Calculated properties

[r2SCAN] Sr2CuS3 (space group Immm): plasma frequency = 2.44 eV, rms Fermi velocity = 6.97 ×10⁵ m/s, resistivity times mean free path = 57.5 ×10⁻¹⁶ Ω m², lowest plasma frequency = 0.32 eV, highest plasma frequency = 4.13 eV, resistivity times mean free path along best axis = 20.1 ×10⁻¹⁶ Ω m²
[r2SCAN] terbium metal (Tb) (space group P63/mmc): bulk modulus = 39 GPa; vs measured: Tb (α, P63/mmc): bulk modulus 38.7 GPa (298 K)
[HSE06] C8H14NO7V (space group P-1): calculated least direct gap = 3.46 eV, calculated band gap with spin-orbit coupling = 3.46 eV
[r²SCAN+rVV10 shifted to the HSE06 gap] NaLi2InBr6 (space group R3): refractive index at long wavelengths = 1.88, electronic permittivity = 3.55, refractive index at 589 nm = 1.94, birefringence at long wavelengths = 0.004, birefringence at 589 nm = 0.004, Abbe number = 23
[r2SCAN] RbNaCN2 (space group P2/c): nearest neighbours (C–N) = 1.24 Å, nearest neighbours (Na–N) = 2.44 Å, nearest neighbours (Rb–N) = 2.95 Å
[r2SCAN] Ti2MnFe3 (space group P63/mmc): electrons per atom (filled shells, Ti 3d) = 2.9, band centre from the Fermi level (filled shells, Ti 3d) = -1.89 eV, electrons per atom (filled shells, Mn 3d) = 5.8, band centre from the Fermi level (filled shells, Mn 3d) = -2.19 eV, electrons per atom (filled shells, Fe 3d) = 6.8, band centre from the Fermi level (filled shells, Fe 3d) = -2.52 eV
[r2SCAN] Zn5Al7 (space group Pmm2): mean Bader basin volume (Zn) = 16.5 Å³, mean Bader basin volume (Al) = 14.6 Å³
[r²SCAN+rVV10] Rb2HgPtBr6 (space group Fm-3m): volume = 31.6 Å³/atom
[r²SCAN+U] WO(PO4) (space group Pna21): other spins edge below the valence band top = 2.05 eV, other spins edge above the conduction band bottom = 0.60 eV
[r2SCAN] Tl2SrZnF6 (space group C2/m): energy above hull = 49 meV/atom, cohesive energy = 4.05 eV/atom, density = 6.67 g/cm³, formation energy with spin-orbit coupling = -2.738 eV/atom
[HSE06] LaI2Br (space group Cmcm): calculated least direct gap = 3.35 eV, calculated band gap with spin-orbit coupling = 2.96 eV, calculated least direct gap with spin-orbit coupling = 3.17 eV
[r2SCAN] V5RuGa2 (space group P-4m2): bulk modulus = 203 GPa
[r²SCAN shifted to the HSE06 gap] Rb3BaBi(P2O7)2 (space group P21): refractive index at long wavelengths = 1.64, electronic permittivity = 2.68, refractive index at 589 nm = 1.65, birefringence at long wavelengths = 0.020, birefringence at 589 nm = 0.022, Abbe number = 53
[r²SCAN+rVV10] Cs4RhO4 (space group I4/m): volume = 23.8 Å³/atom
[r2SCAN] Sc6CoRh5 (space group Cmmm): field gradient Vzz (Co) = -0.61 ×10²¹ V/m², field gradient's asymmetry (Co) = 0.29, quadrupole coupling size (Co) = 6.18 MHz, highest NQR line (Co) = 1.31 MHz
[HSE06] C16H20FNO2 (space group P1): calculated band gap = 5.35 eV
[r²SCAN+rVV10 shifted to the HSE06 gap] SnSe (space group R3m): calculated onset above band gap = 0.01 eV, onset of direct absorption at 10 per μm = 0.58 eV, direct absorption at 589 nm = 78 per μm, efficiency of an ideal solar cell 0.5 μm thick by direct absorption = 1.2 %
[r²SCAN+rVV10] CaLa3Bi2 (space group P-4m2): energy of formation = -0.85 eV/atom
[r2SCAN] BaCa2Au2 (space group Cmc21): absorption of a small sphere in water (400 to 700 nm) = 55 μm²/μm³, absorption of a small sphere in water (700 to 1350 nm) = 5.7 μm²/μm³
[r²SCAN+rVV10] ordered ScBr1.5Cl0.5 (space group C2/m): field gradient Vzz (Cl) = -2.68 ×10²¹ V/m², field gradient's asymmetry (Cl) = 0.65, quadrupole coupling size (Cl) = 5.29 MHz, highest NQR line (Cl) = 2.82 MHz
[r2SCAN] La4CoSn (space group C2/m): nearest neighbours (Co–Co) = 2.51 Å, nearest neighbours (La–Co) = 2.52 Å, nearest neighbours (La–Sn) = 3.53 Å
[r2SCAN] TiRh4Al3 (space group P4/mmm): permittivity at 633 nm (ε1) = 12, permittivity at 633 nm (ε2) = 12
[r²SCAN+U] ordered Ta0.5Nb0.5VO3 (space group R3): electron mass (in the ab plane) = 5.6 m_e, electron mass (along c) = 2.5 m_e
[r²SCAN+U+rVV10] RbWOBr4 (space group C2/m): energy above hull = 15 meV/atom, density = 5.23 g/cm³
[r2SCAN] YSc2MgPd4 (space group R-3m): mean Bader basin volume (Y) = 14.4 Å³, mean Bader basin volume (Sc) = 11.2 Å³, mean Bader basin volume (Mg) = 5.9 Å³, mean Bader basin volume (Pd) = 26.0 Å³
[r²SCAN+rVV10] Na3Ba2SrAs2P (space group Amm2): distance to the next valence band = 0.19 eV
[r2SCAN] Y3Au4Si4 (space group Immm): nearest neighbours (Si–Si) = 2.34 Å, nearest neighbours (Au–Si) = 2.39 Å, nearest neighbours (Y–Au) = 3.12 Å, nearest neighbours (Y–Si) = 3.14 Å
[r²SCAN+rVV10] Pa2O2Cl5 (space group Cmmm): field gradient Vzz (O) = 0.86 ×10²¹ V/m², field gradient's asymmetry (O) = 0.08, quadrupole coupling size (O) = 0.532 MHz, highest NQR line (O) = 0.159 MHz
[r2SCAN] TiTaAuC (space group R3m): permittivity at 633 nm (ε1) = -2.2, permittivity at 633 nm (ε2) = 21
[r2SCAN] Ba2In6Ga3 (space group P-62m): plasma frequency = 2.91 eV, rms Fermi velocity = 4.90 ×10⁵ m/s, resistivity times mean free path = 32.2 ×10⁻¹⁶ Ω m², lowest plasma frequency = 2.53 eV, highest plasma frequency = 3.54 eV, resistivity times mean free path along best axis = 23.5 ×10⁻¹⁶ Ω m²
[r²SCAN+rVV10] AgSn2GeAs4 (space group I-42m): elastic constant (C11) = 73.0 GPa, elastic constant (C12) = 49.0 GPa, elastic constant (C13) = 50.8 GPa, elastic constant (C33) = 58.0 GPa, elastic constant (C44) = 10.5 GPa, elastic constant (C66) = 3.7 GPa
[r²SCAN+rVV10] C16H12Cl4N2 (space group P21/c): mean Bader basin volume (C) = 9.7 Å³, mean Bader basin volume (H) = 6.5 Å³, mean Bader basin volume (N) = 14.8 Å³, mean Bader basin volume (Cl) = 30.1 Å³